DFT results

Q: What does PET-OMAD-S (machine-learned potential) give for PdSi (palladium monosilicide) [P4/nmm, No. 129] (remark: without LO-TO splitting)?
A: The highest phonon wavenumber at q = 0 (without LO–TO splitting) is 348 cm^-1.